Simulation summary

r2SCAN+rVV10 run on (-111)-oriented monoclinic HfO₂ after surface hydroxylation (2.3 × 10¹⁴ terminal and 2.3 × 10¹⁴ bridging OH groups/cm²), C atom (in C7H12NOZr; bonded to H, 2 C and Zr; one of 5 alike) of the adsorbed product of the step O-Zr(C5H5)(NMe2)2* + H2O → O-Zr(C5H5)(NMe2)(OH)* + HNMe2 (earlier: ZrCp(NMe2)3 binds at O-H and loses NMe2 as HNMe2), coverage 0.76 per nm² (remark: the product may have lower forms) finished: bond length d(C-H) = 1.08 angstrom, smallest bond length d(C–C) = 1.41 angstrom, C-C bond length (max) = 1.42 angstrom, bond length d(C-Zr) = 2.59 angstrom, height above the topmost non-hydrogen atom of the adsorbate-free surface = 3.4 angstrom
r2SCAN+rVV10 run on clean β-Ga₂O₃(010) slab, C atom (in CH3; bonded to 3 H, and to Ga of the surface) of reacted AlMe2Cl (split into CH3AlCl (on Ga and O) and CH3 (on Ga)), coverage 0.73 per nm² (remark: the surface is metastable, as it has a lower form; other products may be lower) finished: bond length d(C-H) = 1.09 angstrom, distance from adsorbate C to the bonded surface Ga atom = 1.94 angstrom, height above the topmost non-hydrogen atom of the adsorbate-free surface = 1.8 angstrom
r2SCAN+rVV10 run on pristine molybdenum (110) substrate, C atom (bonded to H, O and 2 C; one of 4 alike) of intact adsorbed Hf(OiPr)4, coverage 0.65 per nm² finished: bond length d(C-H) = 1.10 angstrom, bond length d(C-O) = 1.44 angstrom, interatomic distance between bonded C atoms = 1.51 angstrom, height above the topmost non-hydrogen atom of the adsorbate-free surface = 3.1 angstrom
r2SCAN+rVV10 run on OH-terminated α-cristobalite SiO₂(101) bearing 4.9 single Si–OH groups per square nanometer, C atom (in C3H8O3V; bonded to 3 H and C; one of 2 alike) of the adsorbed product of the step O-VO(OiPr)2* + H2O → O-VO(OH)(OiPr)* + iPrOH (earlier: VO(OiPr)3 binds at O-H and loses OiPr as iPrOH), coverage 0.61 per nm² (remark: the product may have lower forms) finished: bond length d(C-H) = 1.09 angstrom, interatomic distance between bonded C atoms = 1.52 angstrom, height above the topmost non-hydrogen atom of the adsorbate-free surface = 1.4 angstrom
r2SCAN+rVV10 run on pristine am-Al₂O₃ surface, C atom (bonded to H and 2 C) of intact adsorbed acetylacetone (enol), coverage 0.90 per nm² (remark: one small patch, and a learned potential made the glass; at best metastable, as a reacted form is lower) finished: bond length d(C-H) = 1.08 angstrom, smallest bond length d(C–C) = 1.35 angstrom, C-C bond length (max) = 1.49 angstrom, height above the topmost non-hydrogen atom of the adsorbate-free surface = 2.5 angstrom
r2SCAN+rVV10 run on bare NiSi (010) substrate (Pnma axes, b < a, c), C atom (bonded to 2 H and 2 C) of intact adsorbed CpH, coverage 0.89 per nm² (remark: the thin slab distorts; the surface is metastable, as it has a lower form) finished: bond length d(C-H) = 1.10 angstrom, smallest bond length d(C–C) = 1.53 angstrom, C-C bond length (max) = 1.55 angstrom, height above the topmost non-hydrogen atom of the adsorbate-free surface = 2.3 angstrom
r2SCAN+rVV10 run on β-Si3N4(0001) with 6.0 OH and 6.0 NH per nm², C atom (bonded to 3 H and Al; one of 2 alike) of intact adsorbed AlMe2(OiPr), coverage 0.67 per nm² (remark: the surface is metastable, as it has a lower form) finished: bond length d(C-H) = 1.09 angstrom, bond length d(C-Al) = 1.96 angstrom, height above the topmost non-hydrogen atom of the adsorbate-free surface = 2.3 angstrom
r2SCAN+rVV10 run on Ge(100)(2×1) with 0.5 ML OH and 0.5 ML H paired on each dimer, with OH confined to one side of the row, C atom (in C9H21O3Ti; bonded to H, O and 2 C; one of 3 alike) of the adsorbed product of the step O-H* + Ti(OiPr)4 → O-Ti(OiPr)3* + iPrOH, coverage 0.78 per nm² (remark: the product may have lower forms) finished: bond length d(C-H) = 1.10 angstrom, bond length d(C-O) = 1.43 angstrom, interatomic distance between bonded C atoms = 1.52 angstrom, height above the topmost non-hydrogen atom of the adsorbate-free surface = 3.2 angstrom
r2SCAN+rVV10 run on TiN(100) (clean surface), C atom (in CH3Cl2Si; bonded to 3 H and Si) of reacted SiMeCl3 (split into CH3Cl2Si (on Ti) and Cl (on Ti)), coverage 0.86 per nm² (remark: other products may be lower) finished: bond length d(C-H) = 1.09 angstrom, bond length d(C-Si) = 1.87 angstrom, height above the topmost non-hydrogen atom of the adsorbate-free surface = 4.2 angstrom
r2SCAN+rVV10 run on Si(100)(2×1) with 0.5 ML NH₂ and 0.5 ML H paired on each dimer, with NH₂ confined to one side of the row, C atom (in CH2O2; bonded to H and 2 O, and to Si of the surface) of reacted HCOOH (inserted into a surface Si-Si bond), coverage 0.85 per nm² (remark: other products may be lower) finished: bond length d(C-H) = 1.10 angstrom, smallest bonded C–O distance = 1.39 angstrom, longest C–O bond length = 1.43 angstrom, distance from adsorbate C to the bonded surface Si atom = 1.95 angstrom, height above the topmost non-hydrogen atom of the adsorbate-free surface = -0.2 angstrom
r2SCAN+rVV10 run on hydroxylated anatase TiO₂(001) at a terminal OH coverage of 4.7 nm⁻², C atom (bonded to 3 H and Si; one of 3 alike) of intact adsorbed trimethyl(pyrrolidino)silane, coverage 0.78 per nm² (remark: the real surface's full reconstruction is left out; at best metastable, as a reacted form is lower) finished: bond length d(C-H) = 1.09 angstrom, bond length d(C-Si) = 1.86 angstrom, height above the topmost non-hydrogen atom of the adsorbate-free surface = 1.6 angstrom
r2SCAN+rVV10 run on pristine nickel (111) substrate, C atom (in C2H5S; bonded to 2 H, C and S) of reacted EtSH (split into C2H5S (on Ni) and H (on Ni)), coverage 1.20 per nm² (remark: other products may be lower) finished: bond length d(C-H) = 1.09 angstrom, interatomic distance between bonded C atoms = 1.51 angstrom, bond length d(C-S) = 1.85 angstrom, height above the topmost non-hydrogen atom of the adsorbate-free surface = 3.3 angstrom